Calculated properties

Compound	Space group	Case	Method	Remark	Result
Pt2GeBi	Pbcm	(010) surface plane, 10.9 Å film	HSE06 hybrid DFT	-	density of states within about 0.2 eV of the Fermi energy 0.401 states/eV per atom
MgLaSc2Pd4	R-3m	Hf replacing Sc, 1 in 8	MS1	doubtful: it includes the strain energy of another functional's geometry	substitutional energy 0.4 eV
Cu3AsS4	P-43m	Ga replacing Cu, 1 in 12	DFT-LDA	-	density of states within about 0.4 eV of the Fermi energy 0.388 states/eV per atom
Mo5Al	C2/m	-	r2SCAN meta-GGA	-	density of states within about 0.4 eV of the Fermi energy 0.581 states/eV per atom; Voigt–Reuss–Hill shear modulus 109.6 GPa; E_Hill 284.6 GPa; Hill-averaged Poisson ratio 0.298; polycrystalline P-wave velocity 6.481 km/s; polycrystalline shear wave velocity 3.477 km/s
GeS2	P42/nmc	Bi replacing Ge, 1 in 8	DD-PBE0	doubtful	net magnetic moment of the simulation cell (spin only) 0.500 μB; largest local magnetic moment (spin contribution) 0.090 μB
HfTiPt2Se8	C2	-	HISS	-	calculated smallest valence-to-conduction band gap at the same k-point 1.444 eV
CoAl2	P4/mmm	-	HSEsol	-	density of states within about 0.4 eV of the Fermi energy 0.292 states/eV per atom
Mg4Zn3	P6/mmm	neutral He at an interstitial site, 42-atom cell	v2-sregTM	-	density of states within about 0.4 eV of the Fermi energy 0.312 states/eV per atom
Y2Pd6Sb3	P31m	-	r2SCAN meta-GGA	-	length of lattice vector a 7.667 Å; length of lattice vector c 4.444 Å
BaTa2O6	P-31m	(10-11) surface, 10.7 Å film	GAM	doubtful: it includes the strain energy of another functional's geometry	surface energy σ 0.5 J/m2
ScZrRuGa	P4mm	(110) surface plane, 11.5 Å film	HSE06 hybrid DFT	doubtful: it includes the strain energy of another functional's geometry	surface energy σ 1.9 J/m2
InGa2Al3P6	P1	B replacing Ga, 1 in 6	DFT-LDA	doubtful: it includes the strain energy of another functional's geometry	substitutional energy 1.0 eV
Mg2Hg2SeS3	Pm	-	r2SCAN meta-GGA	doubtful	reciprocal of the direction-averaged inverse hole effective mass 0.679 m_0
CeCoGe	P4/nmm	(100) surface plane, 6.1 Å film	DFT (PBEsol)	-	surface energy σ 1.3 J/m2
Fe10Ga5Sn	Immm	-	DFT (PBEsol)	-	cell volume per atom 12 Å^3/atom
delafossite ScAgO2	R-3m	-	MACE-MPA-0 (machine-learned potential)	-	cell volume per atom 14 Å^3/atom